First-principles data

According to r²SCAN, the β-Ga2O3 (-201)-TB has a shortest Ga-Ga distance of 3.04 Å, a shortest Ga-O distance of 1.83 Å and a shortest O-O distance of 2.61 Å.